First-principles data

When an antimony-for-sulfur substitution (site 3 of 3) in CdMgSSe [P3m1, no. 156] (1 out of 9) is calculated with MACE-MPA-0+D3(BJ) (machine-learned potential), the ΔE_sub is 2.93 eV. We ran HSE06+D3(BJ) on an antimony-for-tellurium substitution (site 4 of 5) in HfSeTe [Cm, no. 8] (1 out of 10) and found that its ΔE_sub is 1.68 eV. We ran PET-OMat-S (machine-learned potential) on Mg substituting for In in AuCu4In [F-43m] (1 in 4) and found that its ΔE_sub is -0.79 eV. We ran HSE06 on a cadmium-for-scandium substitution in sodium hexafluoroscandate (Na₃ScF₆) [P2₁/c, no. 14] (1 out of 4) (remark: doubtful: it includes the strain energy of another functional's geometry) and found that its ΔE_sub is 11.19 eV. We ran HSE06 on Sn substituting for Al (11-fold site) in delta-Al3Ni2 [P-3m1] (1 in 18) and found that its ΔE_sub is 0.60 eV. When Ta substituting for Nb (site 1 of 2) in Nb4ZnAlC2 [P-6m2] (1 in 16) is calculated with SevenNet-0 (machine-learned potential), the ΔE_sub is -0.07 eV. We ran BLYP on a cobalt-for-iridium substitution in In₉Ir₂Ba [P6/mmm, no. 191] (1 out of 4) (remark: doubtful: it includes the strain energy of another functional's geometry) and found that its ΔE_sub is 0.84 eV. When Cd substituting for Zn in CuZnAs [F-43m] (1 in 8) is calculated with r2SCAN, the ΔE_sub is 0.30 eV. We ran BEEF-vdW on Sb substituting for As in LaPdAs [P63/mmc] (1 in 8) (remark: doubtful: it includes the strain energy of another functional's geometry) and found that its ΔE_sub is 0.49 eV. We ran r2SCAN+D3(BJ) on a carbon-for-nitrogen substitution (site 4 of 4) in NbTa₇N₈ [C2, no. 5] (1 out of 24) and found that its ΔE_sub is 1.79 eV. When an indium-for-silicon substitution (4-fold site) in Co₃Si₇ [Im-3m, no. 229] (1 out of 28) is calculated with SCAN+rVV10 (remark: doubtful: it includes the strain energy of another functional's geometry), the ΔE_sub is 0.93 eV. We ran PBEsol on a cadmium-for-zinc substitution (8-fold site) in SnZn₂Pd₄Ge [P4/mmm, no. 123] (1 out of 8) and found that its ΔE_sub is 0.51 eV.